Crystal  Case  Method  Remark  Result
gaseous MgCp(SiH3)  name: (cyclopentadienyl)(silyl)magnesium  ωB97M-V//ωB97X-D3(BJ)  not checked against measurements  vertical ionization energy 9.03 eV; adiabatic ionization potential 8.30 eV; AEA 0.10 eV; first VDE of the corresponding monoanion 0.69 eV
gaseous Mg(EtCp)F  name: (ethylcyclopentadienyl)fluoromagnesium  r²SCAN-D4//ωB97X-D3(BJ)  not checked against measurements  vertical ionization energy 8.60 eV; adiabatic ionization potential 8.23 eV; AEA 0.31 eV; first VDE of the corresponding monoanion 1.03 eV
gaseous AsCl2(hmds)  name: (bis(trimethylsilyl)amino)dichloroarsine  B2GP-PLYP-D3(BJ)//ωB97X-D3(BJ)  not checked against measurements  vertical ionization energy 9.26 eV; adiabatic ionization potential 8.64 eV; AEA 1.64 eV; first VDE of the corresponding monoanion 3.45 eV
gaseous SnH(NMe2)2  name: bis(dimethylamido)hydridotin  CCSD(T)//ωB97X-D3(BJ)  not checked against measurements  vertical ionization energy 6.86 eV; adiabatic ionization potential 6.25 eV; vertical electron affinity EA_v 1.37 eV; AEA 2.09 eV; first VDE of the corresponding monoanion 2.45 eV
gaseous Ge(dmae)2  name: bis(2-dimethylaminoethoxo)germanium  ωB97M-V//ωB97X-D3(BJ)  not checked against measurements  vertical ionization energy 7.26 eV; adiabatic ionization potential 6.50 eV
gaseous MgPh2  name: diphenylmagnesium  r²SCAN-D4//ωB97X-D3(BJ)  not checked against measurements  vertical ionization energy 7.94 eV; adiabatic ionization potential 7.57 eV; AEA 0.74 eV; first VDE of the corresponding monoanion 1.27 eV
gaseous YH(NEtMe)2  name: bis(ethylmethylamido)hydridoyttrium  PBE0-D3(BJ)//ωB97X-D3(BJ)  not checked against measurements  vertical ionization energy 7.23 eV; first adiabatic ionization energy (cation relaxes to a rearranged structure) 6.84 eV; vertical electron affinity EA_v 0.27 eV; AEA 0.54 eV; first VDE of the corresponding monoanion 0.77 eV
gaseous VF5  name: vanadium pentafluoride  CCSD(T)//ωB97X-D3(BJ)  not checked against measurements  vertical ionization energy 14.93 eV; adiabatic ionization potential 12.96 eV
gaseous Ti(NHMe)(NMe2)3  name: tris(dimethylamido)(methylamido)titanium  ωB97M-V//ωB97X-D3(BJ)  not checked against measurements  vertical ionization energy 7.53 eV; adiabatic ionization potential 6.82 eV; AEA 0.48 eV; first VDE of the corresponding monoanion 1.01 eV
gaseous Te(OiPr)2  name: diisopropoxotellurium  PBE0-D3(BJ)//ωB97X-D3(BJ)  not checked against measurements  vertical ionization energy 7.88 eV; adiabatic ionization potential 7.49 eV; AEA 1.24 eV; first VDE of the corresponding monoanion 2.68 eV
gaseous Se(NEt2)(OH)  name: (diethylamido)(hydroxo)selenium  CCSD(T)//ωB97X-D3(BJ)  not checked against measurements  vertical ionization energy 8.50 eV; AEA 0.27 eV; first VDE of the corresponding monoanion 1.81 eV
gaseous Ti(OMe)4(NHMe2)  name: (dimethylamine)tetramethoxotitanium  PBE0-D3(BJ)//ωB97X-D3(BJ)  not checked against measurements  vertical ionization energy 8.68 eV; AEA 0.31 eV; first VDE of the corresponding monoanion 0.94 eV